Simulation summary

r2SCAN+rVV10 gives Zr(NMe2)4 adsorbed on hydroxylated monoclinic ZrO2(-111), with 4.5 bridging OH per nm² (coverage 0.75 per nm², intact) (remark: a bond of the surface opens) a shortest bond from adsorbate N to surface Zr of 2.41 Å, a shortest bond from adsorbate Zr to surface O of 2.19 Å, a shortest hydrogen bond (O-H···N, from the surface's H to the acceptor) of 1.94 Å, a largest change in Zr-N bond length on adsorption of 0.280 Å, a largest change in C-N bond length on adsorption of 0.028 Å and a largest change in C-H bond length on adsorption of -0.012 Å.